Cu2SiSe3 (Cmc21) by r2SCAN meta-GGA (remark: without LO-TO splitting) => highest-frequency Γ mode without LO–TO splitting 430 cm⁻¹